First-principles data

At the PBE level, the Sn2Zr (010) surface (Fddd) (7.3 Å slab) shows a surface energy γ of 1.0 J/m2.
At the PBE level, the (010) surface of HfTiSi2 (Pmc21) (5.1 Å film) shows a surface energy γ of 2.3 J/m2.
At the PBE level, the NiPtGe2 (010) surface (Pmc2_1) (11.9 Å slab) (remark: doubtful: it includes the strain energy of another functional's geometry) shows a surface energy γ of 1.6 J/m2.
At the PBE level, the Al3Cu2Ni2 (001) surface (C2/m) (5.9 Å slab) shows a surface energy γ of 1.7 J/m2.
At the PET-OMAD-S (machine-learned potential) level, the Al3NPSb (010) surface (Cm) (7.3 Å slab) shows a surface energy γ of 0.6 J/m2.
According to PBE, the ZnLiN (110) surface (F-43m) (8.7 Å slab) has a surface energy γ of 1.0 J/m2.
According to PBEsol, the (100) surface of Si2CGe (Pmn21) (5.0 Å film) has a surface energy γ of 1.4 J/m2.
At the PET-OMat-S (machine-learned potential) level, the ZnAgMg2 (110) surface (Fm-3m) (14.1 Å slab) shows a surface energy γ of 0.7 J/m2.
At the LDA level, the W3Nb (010) surface (Cmmm) (9.0 Å slab) (remark: doubtful: it includes the strain energy of another functional's geometry) shows a surface energy γ of 3.4 J/m2.
According to PBEsol, the GaIn2Sc3N6 (010) surface (C2/m) (9.6 Å slab) has a surface energy γ of 2.0 J/m2.
At the PBE level, the CdMg2O3 (10-10) surface (P-3m1) (10.8 Å slab) shows a surface energy γ of 2.1 J/m2.
At the LDA level, the GaInN2 (110) surface (I-42d) (6.8 Å slab) (remark: doubtful: it includes the strain energy of another functional's geometry) shows a surface energy γ of 1.7 J/m2.